Calculated properties

| Formula | Space group | Functional | Shear modulus [GPa] | Young modulus [GPa] |
|---|---|---|---|---|
| Si13As9 | C2/m | r2SCAN | 17 | 40 |